Simulation summary

Formula & Symmetry & System & Theory & Remark & Result \\
\hline
hafnium monosilicide (HfSi) & Pnma, no. 62 & silicon vacancy (VSi) & r²SCAN & this method missed its lab check on diffusion in compounds & migration energy along a 3.58 eV; activation energy for diffusion along a (formation + migration), stoichiometric crystal at 300 °C 5.84 eV; migration barrier along b 0.96 eV; Q_b (formation plus migration), stoichiometric composition at 300 °C 3.22 eV; migration barrier along c 3.58 eV; activation energy for diffusion along c (formation + migration), stoichiometric crystal at 300 °C 5.84 eV \\
diffusion of the Cu self-interstitial along the (101)[010] symmetric tilt grain boundary in θ-CuAl2 & - & - & RPBE & not checked against measurements; a lower structure of the clean boundary exists & E_m along [010] 0.82 eV; E_m along [-101] 0.82 eV; lowest-direction migration energy relative to bulk 0.22 eV; migration barrier in the easiest direction minus the bulk's, plus the segregation energy -0.52 eV \\
sapphire (alumina) & - & silver hopping between interstitial positions, path: the lowest for long-range travel within one plane, charge +1 & HSE & not checked against measurements & E_mig 1.56 eV \\
ordered Hf0.5Zr0.5O2 & Pc, no. 7 & copper hopping between interstitial positions, an ordered alloy, path: the lowest for long-range travel along one line, charge +1 & HSE & not checked against measurements & E_mig 1.18 eV \\
zirconium (Zr) & P6_3/mmc, no. 194 & V_{Zr} migration, self-diffusion & r²SCAN & not checked against measurements & migration energy in the (001) plane 0.67 eV; upper bound on the migration barrier for three-dimensional diffusion 0.75 eV \\
the Sc adatom on Al-terminated L12 Al3Sc(210) & - & ideal cut, lowest-energy termination & GGA-PBEsol & the same calculation in r2SCAN missed its lab check on pure metals' adatoms; uses lower magnetic states in which it wasn't relaxed; this ideal face wouldn't be stable in equilibrium & migration barrier parallel to [001] 0.81 eV \\
rock salt titanium carbide & - & vacancy-mediated nitrogen diffusion on the carbon sublattice, path: the lowest for long-range travel & GGA-PBEsol & not checked against measurements & E_mig 3.88 eV \\
Al vacancy on the Ca-terminated (311) surface of C15 Al2Ca & - & ideal cut, lowest-energy termination & GGA-PBEsol & the same calculation in r2SCAN missed its lab check on pure metals' adatoms; a lower path may exist; this ideal face wouldn't be stable in equilibrium & migration energy perpendicular to [0-11] 1.63 eV; sum of formation and migration energies for diffusion across [0-11], stoichiometric composition at 300 °C 1.86 eV \\
diffusion of the pair of substitutional Ge and a vacancy on Si sites along the Σ19 (331)[1-10] symmetric tilt grain boundary in diamond-cubic Si & - & charge 0 & HSE & not checked against measurements; not relaxed in its magnetic state & E_m along [1-10] 1.61 eV; E_m along [11-6] 2.14 eV; lowest-direction migration energy relative to bulk 1.00 eV; migration barrier in the easiest direction minus the bulk's, plus the segregation energy -0.13 eV \\
fcc iridium & - & vacancy-mediated indium diffusion on the iridium sublattice, path: the lowest for long-range travel & RPBE & - & E_mig 2.66 eV \\
Nb atom adsorbed on Nb–Si-terminated C40-NbSi2(11-20) & - & ideal cut, lowest-energy termination & r²SCAN & this method missed its lab check on pure metals' adatoms; a lower path may exist; may not be converged with the cell's size; uses lower magnetic states in which it wasn't relaxed; this ideal face wouldn't be stable in equilibrium & migration barrier parallel to [001] 3.33 eV; ΔE_f + ΔE_m for diffusive transport along [001], stoichiometric crystal at 300 °C 4.58 eV; E_TS − E(lowest metastable state) on the migration path along [001] 1.94 eV \\
α-quartz silica & - & helium hopping between interstitial positions, path: the lowest for long-range travel along one line, charge 0 & HSE & an unconfirmed saddle; not checked against measurements & E_mig 0.22 eV; migration volume ΔV_m = ∂E_m/∂P 2.6 Å3; rate of change of the diffusion barrier with equibiaxial tensile strain in the (001) plane -20 meV/%; lower limit over orientations of the slope of hopping barrier versus tensile strain, uniaxial loading along [100] -28 meV/%; max. dE_m/dε over orientations (uniaxial stress ∥ [100], tensile ε > 0) 8 meV/% \\
wurtzite AlN & P63mc & Fe migration by the vacancy mechanism, path: the lowest for long-range travel within one plane, on Al's site, paired with a vacancy of Al, charge -3 & GGA-PBEsol & not checked against measurements & E_mig 1.96 eV \\
body-centered cubic molybdenum & - & vacancy-mediated titanium diffusion on the molybdenum sublattice, path: the lowest for long-range travel & r²SCAN & - & E_mig 1.48 eV \\
surface Pd vacancy on Pd/Si-terminated Pd2Si(10-10) (Fe2P structure) & - & ideal cut, lowest-energy termination & GGA-PBEsol & the same calculation in r2SCAN missed its lab check on pure metals' adatoms; the crystal distorts easily, so it may depend on the cell & migration barrier parallel to [001] 0.66 eV; ΔE_f + ΔE_m for diffusive transport along [001], stoichiometric crystal at 300 °C 1.05 eV \\
Rh & Fm-3m & Zn migration by the vacancy mechanism, path: the lowest for long-range travel, on Rh's site, paired with a vacancy of Rh & RPBE & - & E_mig 1.59 eV \\
pentatitanium trisilicide (Ti5Si3) & P6_3/mcm, no. 193 & Si on Ti's site paired with one Ti vacancy & r²SCAN & this method missed its lab check on diffusion in compounds; a lower path may exist; uses lower magnetic states in which it wasn't relaxed & basal-plane migration energy 2.86 eV; basal-plane diffusion activation energy Q, E_f + E_m, stoichiometric composition at 300 °C 8.99 eV; E_m (⊥ c) from the lowest metastable minimum on the path 2.75 eV; migration barrier along c 1.84 eV; activation energy for diffusion along c (formation + migration), stoichiometric crystal at 300 °C 7.96 eV \\
sinoite (disilicon dinitride oxide) & - & phosphorus hopping between interstitial positions, path: the lowest for long-range travel along one line, charge -1 & GGA-PBEsol & not checked against measurements & E_mig 1.20 eV; migration volume ΔV_m = ∂E_m/∂P -4.2 Å3; rate of change of the diffusion barrier with equibiaxial tensile strain in the (001) plane 88 meV/%; strain coefficient of the migration energy under uniaxial tension along [100] 31 meV/% \\
germanium-I & - & silver hopping between interstitial positions, path: the lowest for long-range travel, charge +1 & HSE & - & E_mig 0.30 eV \\
beta-gallium oxide & - & hydrogen hopping between interstitial positions, path: the lowest for long-range travel along one line, charge +1 & GGA-PBEsol & not checked against measurements & E_mig 0.31 eV; migration volume ΔV_m = ∂E_m/∂P -2.5 Å3; rate of change of the diffusion barrier with equibiaxial tensile strain in the (001) plane 14 meV/%; strain coefficient of the migration energy under uniaxial tension along [100] 4 meV/% \\
nickel (Ni) & Fm-3m, no. 225 & vacancy-mediated copper diffusion on the nickel sublattice, path: the lowest for long-range travel & GGA-PBEsol & - & E_mig 1.22 eV \\
intermetallic Al3Ni & Pnma, no. 62 & interstitial aluminum (Al_{i}) & RPBE & the same calculation in r2SCAN missed its lab check on diffusion in compounds; its lowest form is Al on Ni's site plus Ni interstitial & migration barrier along c 0.65 eV; activation energy for diffusion along c (formation + migration), stoichiometric crystal at 300 °C 2.49 eV; migration energy along c, referenced to the lowest-energy metastable state on the migration path 0.28 eV \\
cubic gallium arsenide & - & silicon hopping between interstitial positions, path: the lowest for long-range travel, charge +2 & r²SCAN & - & E_mig 1.01 eV \\
intermetallic Al5Mo & R-3c, no. 167 & interstitial aluminum (Al_{i}) & GGA-PBEsol & the same calculation in r2SCAN missed its lab check on diffusion in compounds & basal-plane migration energy 0.25 eV; basal-plane diffusion activation energy Q, E_f + E_m, stoichiometric composition at 300 °C 4.74 eV \\